DFT results

Hf₁₅O₃₂Ta in P1, triclinic
functional: r2SCAN0
energy of formation: -3.81 eV per atom

GdO in Fm3̄m, cubic
functional: r²SCAN
energy of formation: -2.96 eV per atom

O₁₂Pb₁₂SiZr₃₆ in P1, triclinic, spin polarisation off
functional: r²SCAN
energy of formation: -1.24 eV per atom

HgAl2S4 in Fd-3m
functional: r²SCAN
energy of formation: -0.97 eV per atom

Cu₂GeHgS₃Se in Pmn2₁, orthorhombic
functional: r²SCAN
energy of formation: -0.35 eV per atom

HfLa₂N₃ in C2/c, monoclinic
functional: r²SCAN
energy of formation: -1.59 eV per atom

PrUTe6 in Amm2
functional: r2SCAN+rVV10
energy of formation: -1.00 eV per atom

Al₂GeTe in I4̄2d, tetragonal
functional: r²SCAN
energy of formation: -0.27 eV per atom

t-LaO₄V
functional: r²SCAN
energy of formation: -3.30 eV per atom

Ca₈H in Fm3̄m, cubic, spin polarisation off
functional: r²SCAN
energy of formation: -0.07 eV per atom

B₅Ir₁₁Zn₆ in Pmm2, orthorhombic
functional: r²SCAN
energy of formation: -0.31 eV per atom

CaGdPt₄ in F4̄3m, cubic
functional: r²SCAN
energy of formation: -1.09 eV per atom

Cs₂LiPSe₄ in Fddd, orthorhombic
functional: r²SCAN
energy of formation: -1.03 eV per atom

alpha-O₆P₂Zn
functional: r²SCAN
energy of formation: -2.22 eV per atom
observed: O6P2Zn (phase not stated): formation enthalpy = -497.9 kcal/mol (single crystal, 298.15 K)

Hf₂Ni₆Pt in C2/m, monoclinic
functional: r²SCAN
energy of formation: -0.48 eV per atom

Sn₂Ta in Fddd, orthorhombic
functional: r²SCAN
energy of formation: 0.01 eV per atom

Nb₂OsTc in Fm3̄m, cubic
functional: r²SCAN
energy of formation: -0.34 eV per atom

Br₂₅NaTc₁₂ in P1̄, triclinic
functional: r2SCAN+rVV10
energy of formation: -0.56 eV per atom

Pt₃Ta in Pmmn, orthorhombic
functional: r2SCAN+rVV10
energy of formation: -0.77 eV per atom

AuCuSn in I4/mmm, tetragonal
functional: r²SCAN
energy of formation: -0.06 eV per atom

Cd₂Hg₁₃ in R3̄m, rhombohedral
functional: r²SCAN
energy of formation: 0.04 eV per atom

CGe₈N₁₆Sc₂₄ in P6̄m2, hexagonal, spin polarisation off
functional: r²SCAN
energy of formation: -1.63 eV per atom

LaRhS₃ in Pnma, orthorhombic
functional: r2SCAN+rVV10
energy of formation: -1.59 eV per atom

O₄₈Pb₁₅RuZr₁₆ in P1, triclinic
functional: r²SCAN
energy of formation: -2.68 eV per atom

ordered Mg₀.₄Zn₀.₆Se in I4̄m2, tetragonal
functional: r2SCAN+rVV10
energy of formation: -1.06 eV per atom

CsC2N5 in C2/c
functional: r²SCAN
energy of formation: 0.06 eV per atom

Bi₂₅O₃₈ in P1, triclinic
functional: r²SCAN
energy of formation: -1.25 eV per atom

Na2W2O7 in Cmc21
functional: HSE
energy of formation: -2.14 eV per atom
observed: Na2W2O7 (Cmce): formation enthalpy = -2401 kJ/mol

Ge₃ThTi in P6₃/mmc, hexagonal
functional: r²SCAN
energy of formation: -0.69 eV per atom

AgCaGe in C2/m, monoclinic
functional: r²SCAN
energy of formation: -0.47 eV per atom

As₂H₄NO₇Sc in P2₁/c, monoclinic
functional: HSE
energy of formation: -1.49 eV per atom

Sc2GeN in P63/mmc
functional: GGA-PBEsol
energy of formation: -1.44 eV per atom